Computed values

crystal	symmetry	system	functional	remark	result
polar orthorhombic (Pca21) Hf0.5Zr0.5O2 with Ba on 3.12% of the cation sites and compensating vacancies on 1.56% of the O sites	-	(001) film at +2% biaxial strain, one quasi-random Zr16Hf15BaO63 cell	r²SCAN+rVV10	not checked against measurements	orientationally averaged static dielectric constant, clamped cell 26.0; out-of-plane static relative permittivity of the film, strain-clamped 27.2; average high-frequency dielectric constant ε∞ 4.86; ε11^S (static, a = long axis) 22.0; low-frequency dielectric constant along [010], clamped cell 28.8; polar-axis (c) static dielectric constant, strain-clamped 27.2
cubic BAs	F-43m	C on B's site, charge +1, no free-carrier scattering, 1e20 defects/cm³	HSE06 (partly with r²SCAN force constants) + T-matrix and Boltzmann transport	the same calculation in r2SCAN missed its lab check on dopants that give free carriers	average rate of phonon scattering by defects at 1.5 THz 0.0044 ns⁻¹; average rate of phonon scattering by defects at 2 THz 0.017 ns⁻¹; average rate of phonon scattering by defects at 3 THz 0.13 ns⁻¹; average rate of phonon scattering by defects at 4 THz 0.76 ns⁻¹; average rate of phonon scattering by defects at 6 THz 5.9 ns⁻¹; average rate of phonon scattering by defects at 8 THz 5.1 ns⁻¹
Zr5CSb3	P63/mcm	r2SCAN lattice parameters and atomic positions	LAK	-	average Fermi velocity 2.51 ×10⁵ m/s
the gas-phase ion-pair formation e⁻ + OsOF3 → OsOF2⁺ + F⁻ + e⁻	-	-	ωB97M-V//ωB97X-D3(BJ)	not checked against measurements	thermodynamic threshold energy at 0 K 10.08 eV
a-TiO2 with an OH site density of 4.1 sites/nm²	-	reaction [C4H9S]* + HfCl4 → Cl* + [C4H9S]HfCl3 at a full inhibitor layer of butanethiol (bound by BuSH + OH* → C4H9S* + H2O; 2.7 per nm²), lateral cell area: 1.46 nm²	optB88-vdW//r²SCAN+rVV10	not checked against measurements; in the adsorbed product the ligand only bridges to the surface; one patch of a glass that a learned potential made	energy change of reaction from isolated reactants to adsorbed products -1.37 eV
monoclinic ZrO2(010) between TiN(001) electrodes with 5.5 more O per nm²	-	added Ti atom (bonded to 6 O at 1.88 to 2.11 Å; 3.1 Å into the monoclinic ZrO2(010) from the electrode's outer plane) at Ti on Zr's site (3.0 Å into the monoclinic ZrO2(010) from the electrode's outer plane) in a stack	PBEsol ΔSCF on r²SCAN geometries	atoms' shifts narrowly missed their lab check; one small model of the interface; a final state screened by an electron from the metal, up to 1 eV under the poorly screened one	titanium 2p3/2 photoelectron binding energy Eb below the Fermi level, calibrated to one experimental reference line 457.06 eV; Ti 2p core-level shift relative to the mean binding energy inside the defect-free electrode 1.57 eV; initial-state term of the Ti 2p XPS chemical shift, measured from the mean peak position within the electrode of the model without the defect 1.52 eV; core-hole relaxation part of the Ti 2p chemical shift with respect to the average line inside the electrode in the pristine structure 0.05 eV
a-Al2O3 with an OH site density of 7.2 sites/nm²	-	reaction SiMe(NMe2)3 → SiMe(NMe2)2* + NMe2* (SiMe(NMe2)3 = tris(dimethylamino)(methyl)silane), 1.11 nm² slab cell, gas phase at 10 Pa	transition-state theory on r²SCAN+rVV10	this method missed its lab check on sticking probabilities; a lower path may exist; one patch of a glass that a learned potential made; other bonds change too; the slab has a lower form; with estimated vibrations	log10 of the site-normalised net rate (s⁻¹) at 150 °C, parallel reactions not considered -13.3; log10 of the site-normalised net rate (s⁻¹) at 250 °C, parallel reactions not considered -11.8; log10 of the site-normalised net rate (s⁻¹) at 350 °C, parallel reactions not considered -10.8; log10 of the site-normalised net rate (s⁻¹) at 450 °C, parallel reactions not considered -10.3
Ti at the fcc Cu Σ13 (510)[001] symmetric tilt boundary	-	one impurity atom per 0.98 nm²	r²SCAN	not checked against measurements	energy change on moving the solute from a substitutional site in bulk Cu to its most stable site on either fracture surface -0.24 eV
HfF4(100) carrying one additional HfF4 formula unit	-	reaction Hf* + F* + C2H6(g) → Hf(C2H5)* + HF(g) at the added Hf atom (originally bonded to 6 F), lateral cell area of 1.52 nm²	rev-vdW-DF2//r²SCAN+rVV10	not checked against measurements	reaction energy for uptake of the ligand 2.34 eV
a bilayer of GaSe-type Ga2SSe (Se-Ga-Ga-S from the bottom) on H-MoTe2 in AbA CbbC stacking	-	sites lettered from the bottom, anions in capitals, strained to a common lattice	rev-vdW-DF2	not checked against measurements	Ev vs. top-surface vacuum level -5.392 eV; conduction-band minimum (CBM) measured from the upper-surface vacuum level -4.432 eV
Si dangling bond (two O neighbors and one Si neighbor) near the interface between SiO2 and Si0.75Ge0.25(110) pseudomorphically strained to Si	-	1.4 Å into the amorphous SiO2 from interface 1, total charge 0, reaction: Si• + H2O → Si-OH + H	r²SCAN	one path at one site in one model; the released atom ends up bonded, not free; an end point may not be fully relaxed; more than one step, with one saddle converged; not checked against measurements	ΔETS vs. DB⁰ + H2O(g) 0.10 eV
indium arsenide (InAs)	F-43m	coherent twin boundary with (111) as the twin plane, rotation twin, stretched equally by 2% along both in-plane directions	PBEsol on r²SCAN geometries	not checked against measurements	fault energy per unit area 19.2 mJ/m²